First-principles data

formula; space group; system; theory; remark; result
RuMo; R-3m; (11-20) surface, 8.3 Å film; PBEsol; -; N(E) within ~0.2 eV of EF 1.059 states/eV per atom
alpha-quartz germania; -; (0001) surface plane, thickness t = 9.6 Å; LDA; doubtful: it includes the strain energy of another functional's geometry; specific surface energy 0.50 J/m²